Simulation summary

Q: What does bond-order (force field) give for CdZn3Te4 (Amm2) (+2.4% uniaxial strain along [001])?
A: The volume is 29.2 Å³/atom.